Task: estimate the PBE+U result for Mn4B6O15 (space group P1).
Answer: a-axis lattice constant 6.549 Å, cell parameter along the b axis 7.488 Å and unit-cell parameter c 7.655 Å

Q: What does PBE+D3 give for Al3InP4 (space group P-43m) (+1% biaxial strain in the (001) plane)?
A: The harmonic mean of the directional hole effective masses is 0.349 m_e, the energy difference ΔE with respect to the unstrained lattice is 1.522 meV/atom and the avg. in-plane stress (+ = tension) is 1.115 GPa.

Q: What does DFT (PBE) give for the Ti-Al-Cu compound Ti2AlCu (space group P4mm, No. 99) (constrained to the Ti2CoCu lattice)?
A: The average DOS within approximately ±0.2 eV of the Fermi level is 0.885 states/eV per atom and the average Fermi velocity is 2.689 10⁵ m/s.

Task: estimate the HSE06 hybrid DFT result for Hf2ZrTiO8 (hafnium zirconium titanium oxide) (space group R3m, No. 160).
Answer: calculated bandgap energy 3.53 eV

Q: What does DFT (PBE) give for Pt3IrSi4 (platinum iridium silicide) (space group Pm, No. 6) (biaxially strained by +3% in the (001) plane, cell otherwise fixed)?
A: The average nearest-neighbor distance is 2.442 Å, the d_min(Pt–first shell) is 2.426 Å and the maximum first-shell bond length around platinum is 3.016 Å.

Q: What does DFT (PBEsol) give for Sn3SiC4 (space group P-43m, No. 215) ((001) plane strained biaxially by -0.75%)?
A: The average volume per atom is 14.2 Å^3/atom.

Q: What does revTPSS give for Li2TaSbO6 (space group R-3, No. 148)?
A: The average volume per atom is 10.6 Å^3/atom.

Q: What does vdW-DF2 give for TiRu3O8 (titanium ruthenium oxide) (space group P2/m, No. 10)?
A: The calculated bandgap energy is 0.00 eV.

Q: What does DFT (PBEsol) give for GaSb (gallium antimonide) (space group I-4m2, No. 119)?
A: The D_calc is 6.959 g/cm³, the average nearest-neighbor distance is 2.834 Å, the a-axis lattice constant is 5.457 Å, the unit-cell parameter c is 3.069 Å and the shortest interatomic distance involving Ga is 2.834 Å.
In experiments on GaSb (cubic, F-43m), the density is 5.61 g/cm³.

Q: What does DFT (PBE) give for Ba2TiPbO6 (space group Amm2)?
A: The formation energy is -2.40 eV per atom.

Q: What does r2SCAN meta-GGA give for Ag2InSn (space group Cmmm) (remark: doubtful)?
A: The average DOS within approximately ±0.2 eV of the Fermi level is 0.279 states/eV per atom.

Q: What does MACE-MPA-0 (machine-learned potential) give for Zn2SeTe (space group P3m1) (+4.5% shear strain between [1-100] and [0001])?
A: The energy difference ΔE with respect to the unstrained lattice is 3.007 meV/atom and the shearing stress (τ) is 0.791 GPa.

Task: estimate the PET-MAD-S 1.6 (machine-learned potential) result for Ti5C2N3 (space group R-3m, No. 166).
Answer: incompressibility 259 GPa

Task: estimate the DFT (PBEsol) result for LaTi2TaO8 (lanthanum titanium tantalum oxide) (space group I-4m2, No. 119).
Answer: average volume per atom 13.0 Å^3/atom

Task: estimate the r2SCAN+rVV10 result for Al3NbC4 (aluminum niobium carbide) (space group Cmmm, No. 65) (remark: doubtful: it includes the strain energy of another functional's geometry).
Answer: formation energy 0.12 eV per atom

Q: What does DFT (PBE) give for Ba3ZrTi2O9 (barium zirconium titanium oxide) (space group P4/mmm, No. 123)?
A: The calculated minimum direct band gap is 1.995 eV.